Crystal  Case  Functional  Remark  Result
amorphous HfO2 between Ti3AlC(001) electrodes  C vacancy (2.0 Å into the electrode from the electrode's outer plane; nearest its centre are Ti at 2.0 Å, Ti at 2.0 Å and Ti at 2.0 Å) in a stack  PBEsol on r2SCAN geometries  atoms' shifts narrowly missed their lab check; one small model of the interface; the stack's own moments are left out  defect-induced C 1s core-level binding energy shift (initial-state approximation, mean of 2 atoms at 4.1 Å from the defect centre) 0.03 eV; defect-induced O 1s BE shift in the initial-state approximation (one atom, 4.1 Å from the defect center) 0.03 eV
SiO₂/4H-SiC (polar faces, model 3)  Si dangling bond (backed by three C) with P in place of the Si (charge 0; 0.5 Å into the 4H-SiC from the interface at the Si face (0001) of 4H-SiC; nearest its centre are P at 0.0 Å, C at 1.9 Å and C at 1.9 Å) in a stack  PBEsol on HSE06 geometries  atoms' shifts narrowly missed their lab check; one small model of the interface  defect-induced C 1s core-level binding energy shift (initial-state approximation, mean of 3 atoms at 1.9 Å from the defect centre) 0.43 eV; defect-induced Si 2p core-level binding energy shift (initial-state approximation, mean of 2 atoms at 3.0 Å from the defect centre) 0.05 eV; defect-induced Si 2p core-level binding energy shift (initial-state approximation, mean of 2 atoms at 3.1 Å from the defect centre) 0.05 eV; defect-induced initial-state Si 2p binding-energy shift averaged over 3 atoms 3.2 Å from the defect center (lower-valued of 2 site types at that distance) -0.05 eV; defect-induced Si 2p XPS binding energy shift in the initial-state approximation for the one atom of the higher-valued of 2 types located 3.2 Å from the center of the defect 0.07 eV; defect-induced O 1s BE shift in the initial-state approximation (one atom, 3.2 Å from the defect center) 0.00 eV